- the reaction C2H5* → CH3* + CH2* on W(110): harmonic transition-state theory on RPBE//rev-vdW-DF2 log10 of the forward rate constant in s⁻¹ (200 °C) 2.2, log10 of the forward rate constant in s⁻¹ (300 °C) 4.3, log10 of the forward rate constant in s⁻¹ (400 °C) 5.7, log10 of the backward rate constant in s⁻¹ (300 °C, per site at unit coverages) -1.6
- 3C-GaP, Zr atom occupying a Ga lattice site, q = +1, no scattering by free electrons or holes: PBEsol (partly with r2SCAN force constants) + T-matrix and Boltzmann transport (remark: the same calculation in r2SCAN missed its lab check on dopants that give free carriers; the defect's scattering is probably a little low; from a small supercell, whose images affect the defect strongly) threshold defect concentration (lowering the lattice thermal conductivity at 300 K by 10%) 1.5e+18 cm⁻³, threshold defect concentration (lowering the lattice thermal conductivity at 300 K by 50%) 3.2e+19 cm⁻³
- Si0.5Ge0.5(100)-(2×1), with one H on each dimer atom, reaction Ge-H* + SiH4 → Ge-SiH3* + H2, 1.22 nm² cell: optB88-vdW//r2SCAN+rVV10 (remark: r2SCAN+rVV10 missed its lab check on barriers; one random arrangement of the alloy) activation barrier (from the adsorbed state) 1.84 eV, transition-state energy (relative to the separated reactants) 1.57 eV
- Si-terminated bare CoSi₂(111) surface (outermost trilayer Si-Co-Si), C atom (bonded to 2 H, N and C; one of 4 alike) of intact adsorbed SiH2(NEt2)2, areal coverage of 0.91 per square nanometer: RPBE ΔSCF on r2SCAN+rVV10 geometries (remark: its lab check passed, but had no case like this; partly dissociated, with a bond stretched by over 18%; at best metastable, as a reacted form is lower) core-level C 1s binding energy (from the Fermi level, calibrated to one measured line) 285.37 eV
- a-InGaZnO₄ (cooling rate 3 K/ps), H atom (neighbours In at 1.76 Å (which has 4 O); nearest O at 2.41 and 2.54 Å) at an O vacancy holding two H (charge 0; as two H on metals; the missing O was bonded to 1 In, 1 Ga and 2 Zn; nearest metals Ga at 1.9 Å, Zn at 2.2 Å, In at 2.4 Å, Zn at 2.5 Å and Ga at 3.5 Å): HSE06 on r2SCAN geometries (remark: such values missed their lab check, which had only other elements; a learned potential made the glass) quadrupole coupling C_Q of ²H 0.056 MHz, field-gradient asymmetry η 0.07
- Zr-doped BaTiO₃ perovskite (1 Zr replacing Ti per 8 f.u.), R3m, stress-free: HSE06 on r2SCAN+rVV10 geometries (remark: not checked against measurements) computed band gap 4.0 eV
- gas-phase reaction CoCp(CO)2 + H2O → Co(OH)(CO)2 + CpH: ωB97M(2)//PBE0-D3(BJ) (remark: not checked against measurements; far from the other functionals; a ground state's spin is unsure) reaction enthalpy at 298 K 339.4 kJ/mol
- amorphous SiO2 with 4.1 OH per nm², F atom (bonded to B; accepting 2 H bonds from O) of intact adsorbed BF3, coverage 0.69 per nm²: r2SCAN ΔSCF on r2SCAN+rVV10 geometries (remark: not checked against measurements; one small patch, and a learned potential made the glass; the surface is metastable, as it has a lower form; at best metastable, as a reacted form is lower) core-level F 1s binding-energy shift (relative to F bonded to B in gaseous BF3) -2.40 eV, initial-state part of the F 1s shift (relative to F bonded to B in gaseous BF3) -0.91 eV, final-state (screening) part of the F 1s shift (relative to F bonded to B in gaseous BF3) -1.49 eV
- ferroelectric orthorhombic HfO₂, H interstitial defect, in the energetically most favorable arrangement on its migration route: DD-r2SCAN (remark: a rival form or path lies close; not checked against measurements) relaxation volume (charge +1, Fermi level at the valence band top) 1.5 Å³, relaxation volume (charge +1, Fermi level at the conduction band bottom) 3.3 Å³
- amorphous Si4O5N2, reaction Si-O + HF → Si-F + H-O of one molecule with one Si-O bond, lowest found in a search over such bonds: PBE0-D3(BJ) on r2SCAN+rVV10 geometries (remark: barely checked against measurements; a learned potential made the glass; probably about 0.2 eV too low, to judge by coupled cluster on molecules) transition-state energy (relative to the free gas and the empty glass) 0.25 eV
- free pair of neutral silicon and potassium atoms, K → Si (at rest), vs. E_lab, classical scattering on the repulsive part of V(r), lowest state found: scalar-relativistic r2SCAN (remark: not checked against measurements) nuclear stopping cross section (at 239 eV) 395 eV Å², nuclear stopping cross section (at 718 eV) 637 eV Å², nuclear stopping cross section (at 2392 eV) 909 eV Å², nuclear stopping cross section (at 7176 eV) 1170 eV Å²
- T-phase (P42/nmc) Hf₀.₅Zr₀.₅O₂ (110) film with 2 layers of metal ions and vacuum on both sides, bare surfaces, symmetry constraints applied, alternating planes of hafnium and zirconium, indices for lattice parameters 3.6, 3.6 and 5.2 Å: LDA on r2SCAN+rVV10 geometries (remark: not checked against measurements) energy of the crystal that it was cut from relative to the bulk monoclinic (P21/c) phase 84.7 meV per cation